W5N6 (P63/mcm); r2SCAN; volume: 10.6 Å³ per atom
BiMg2O2(PO4) (Pnma), (212) surface; r2SCAN; surface energy per unit area: 0.92 J m-2
Ca3Al2P4 (C2/c); Boltzmann equation in r2SCAN; ratio of coherence conductivity κc to total lattice thermal conductivity κL at room temperature (BTE with the r2SCAN functional): 13.00 %; κph anisotropy ratio (max/min, 300 K, r2SCAN-BTE): 1.33; smallest eigenvalue of the κL tensor at room temperature (r2SCAN-BTE): 2.20 W/m-K; r2SCAN BTE mode-averaged phonon linewidth normalized by frequency at room temperature: 2.00 %; lattice thermal conductivity (κxx + κyy + κzz)/3 at room temperature (r2SCAN, BTE): 2.64 W/m-K; mean phonon thermal conductivity κph at room temperature and 20 nm grain size calculated with the r2SCAN functional: 1.4 W/m-K
Ba5Bi2O2 (P4/mmm, #123); HSEsol; ΔHf: -1.83 eV atom⁻¹
chalcopyrite BeSiAs2 (I-42d, #122); DD-RSH-CAM with spin-orbit coupling; calculated VBM–CBM gap: 1.58 eV
CuRuO4 (P2/c, #13); r2SCAN, with independent particles; film extinction coefficient at 248 nm: 1.25; Re(ñ) of the film at 248 nm: 1.88
Pd3Bi2S2 (I2_13, #199); G0W0@r2SCAN; hot-electron lifetime at 2 eV (G0W0): 6.5 fs; mean free path for inelastic scattering of 2 eV electrons at the G0W0 level: 1.9 nm; mean free path for inelastic scattering of 5 eV electrons at the G0W0 level: 1.8 nm; quasihole lifetime at 2 eV from one-shot GW: 10.5 fs; inelastic mean free path (IMFP) of 2 eV holes from G₀W₀: 1.28 nm
MnCoGa (I4mm, #107), j: 0.3, double counting: fixed, bands: r2scan, kelvin: 600; r2SCAN+DMFT at 600 K with J = 0.3 eV and a fixed double counting; relative change in resistivity for a tenfold reduction in the assumed scattering rate: 63 %
Y3In5 (Cmcm, #63); r2SCAN; bulk elastic modulus: 63 GPa
BiU2ON (I-4m2); r2SCAN, for the best-conducting or the mean polarisation (remark: above a zero of ε1 at 6.38 eV that is too damped to count); lowest plasmon energy (best-conducting or mean polarization): 15.60 eV
TiMo6Ru (P4/mmm, #123); r2SCAN (remark: the magnetic order is undecided); maximum atomic magnetic moment μ_max: 0.54 μ_B; magnetisation μ0M: 0.10 T; magnitude of the spin polarisation of the Fermi-level density of states: 9 %; FM stabilisation energy against the most favourable competing order: 1 meV per magnetic atom
HfV2O6 (P4_2/mnm, #136); HSE06; maximum atomic magnetic moment μ_max: 0.81 μ_B; magnetisation μ0M: 0.24 T; FM stabilisation energy against the most favourable competing order: 8 meV per magnetic atom
HfTa3Si2 (Fmm2, #42); isotropic Eliashberg theory in r2SCAN; isotropic Migdal–Eliashberg critical temperature: 0.6 K
Sr2RhGe (R3m, #160); r2SCAN; ρ(300 K): 35.2 μΩ-cm
Tl2TiO3 (Pnma, #62); HSE06; ΔHf: -1.95 eV atom⁻¹
Pb2TeS (R-3m, #166), temperature: 600, bands: hse06; Boltzmann transport at a constant relaxation time (r2SCAN's bands fitted to HSE06's, with spin-orbit coupling); thermopower of the undoped material at 600 K: -49 uV/K